First-principles data

DFT-r2SCAN gives a neutral bismuth monovacancy (V_Bi) (site 3 of 3) in LaBi3Fe4O12 [Pm] (40-atom supercell) a net spin magnetization integrated over the cell of 37 μB and a largest atomic spin magnetic moment of 3.830 μB.